{"compound": "W adatom on a free-standing 1T-TiS2 monolayer with a nearest-neighbour S divacancy across the layer, one vacancy in the top and one in the bottom face", "method": "rev-vdW-DF2 on r2SCAN+rVV10 geometries", "remark": "the same calculation in r2SCAN+rVV10 missed its lab check; the empty opening is metastable", "energy of the transition state for crossing the sheet, with the free atom as zero [eV]": -4.80, "energy of the penetration transition state referenced to the adatom on the pristine sheet [eV]": 1.32}